Calculated properties

| crystal | space group | system | functional | remark | substitution energy E_sub [eV] |
|---|---|---|---|---|---|
| Ti2Si3 | P63/mmc | Zr-for-Ti substitution, 1 in 16 | mBEEF | doubtful: it includes the strain energy of another functional's geometry | -0.23 |
| MoRu3Al2 | P4/mmm | Zn-for-Al substitution, 1 in 8 | GGA-PBEsol | - | 1.56 |
| stannite-type Cu2ZnSnSe4 | - | W-for-Sn substitution, 1 in 4 | r²SCAN | - | 1.77 |
| EuCo2P2 | I4/mmm | Ni substituting for Co, 1 in 10 | GGA-PBEsol | - | 0.16 |
| Y2Pd4GaGe3 | C222 | Bi-for-Ge substitution (4-fold site), 1 in 9 | r2SCAN+rVV10 | doubtful: it includes the strain energy of another functional's geometry | 1.10 |
| Sr2Rh2GeSi | P4mm | K substituting for Sr (next to 4 Rh and 4 Si), 1 in 8 | SevenNet-0 (machine-learned potential) | doubtful: it relaxed to a cell whose proportions differ from the given one's by over 8% | 1.11 |
| LaAlTe2 | Pm | P-for-Te substitution (next to 1 Al), 1 in 12 | r2SCAN+D4+SOC | - | 0.83 |
| MgW2O6 | Pmn21 | Li substituting for Mg, 1 in 4 | r2SCAN+SOC | doubtful: it includes the strain energy of another functional's geometry | -0.16 |
| Cd3HgZn2Te6 | Pm | P-for-Te substitution (next to 1 Cd and 3 Zn), 1 in 12 | GGA-PBEsol | - | 1.18 |
| In3NAsSb | Imm2 | Cd-for-In substitution (site 1 of 3), 1 in 15 | optPBE-vdW | doubtful: it includes the strain energy of another functional's geometry | -0.26 |
| Zr4NbC4 | I4/m | Hf-for-Zr substitution, 1 in 16 | r²SCAN | - | -0.08 |
| Mg3YCu8 | Cm | Ag substituting for Cu (site 1 of 4), 1 in 24 | GGA-PBEsol | - | 0.17 |
| AgHg2InTe4 | I-42m | Li-for-Hg substitution, 1 in 8 | mBEEF | doubtful: it includes the strain energy of another functional's geometry | -1.05 |
| Ga2Al3O8 | C2/m | S-for-O substitution (site 1 of 3), 1 in 16 | HSE | doubtful: this method may have relaxed the cell to another structure than the given one | 3.39 |
| tetragonal SrHfO3 | I4/mcm | Ti substituting for Hf, 1 in 6 | r²SCAN | doubtful | 1.14 |
| cubic BaFeO3 | Pm-3m | Ta substituting for Ba, 1 in 8 | HSE | doubtful: it includes the strain energy of another functional's geometry | -2.05 |
| Pt2Al | Pnma | Ga substituting for Pt (site 1 of 2), 1 in 16 | MACE-MPA-0 (machine-learned potential) | - | 0.38 |
| Ba2YOsO6 | Fm-3m | Hf-for-Y substitution, 1 in 4 | r²SCAN | not the ground state; doubtful | -0.04 |
| Y2BiO2 | I4/mmm | Hf substituting for Bi, 1 in 5 | OFR2 | doubtful: it includes the strain energy of another functional's geometry | 2.94 |
| La2RuAgC | P4/mmm | Cd-for-Ag substitution, 1 in 6 | DFT-LDA | doubtful: it includes the strain energy of another functional's geometry | -0.18 |
| Co2FeSi | Fm-3m | Ni-for-Si substitution, 1 in 8 | GGA-PBEsol | - | 0.96 |
| Na2SiTeO6 | R3 | vanadium-for-Te substitution, 1 in 4 | HSE | doubtful: two programs disagree under PBEsol | -1.84 |
| SnPt4S7Se3 | P3m1 | Al-for-Pt substitution (site 3 of 4), 1 in 12 | SCAN+rVV10 | - | -1.23 |
| wurtz-kesterite Ag2FeSiS4 | - | Bi-for-Si substitution, 1 in 4 | r2SCAN+rVV10 | doubtful: it includes the strain energy of another functional's geometry | 2.24 |
| BaPdTe | P63/mmc | Y-for-Ba substitution, 1 in 8 | GGA-PBEsol | - | 1.27 |
| β-B3Si | - | C-for-B substitution (site 4 of 4), 1 in 24 | r²SCAN | - | 1.90 |
| ZrTiAs2 | P63mc | Mn-for-Ti substitution, 1 in 8 | r²SCAN | - | 1.50 |
| Bi2Ge3O9 | P63/m | C-for-Ge substitution, 1 in 6 | SevenNet-0 (machine-learned potential) | - | 2.12 |
| Ta3AsP2 | P-6m2 | S-for-P substitution, 1 in 8 | HSE | - | -0.02 |
| Zr3O | R-3c | Se-for-O substitution, 1 in 8 | vdW-DF-cx | doubtful: it includes the strain energy of another functional's geometry | 5.28 |
| Pt7Cu | Fm-3m | Cd-for-Cu substitution, 1 in 4 | OFR2 | doubtful: it includes the strain energy of another functional's geometry | -0.54 |
| orthorhombic LaTaO4 | - | Co-for-Ta substitution, 1 in 4 | r²SCAN | - | 9.28 |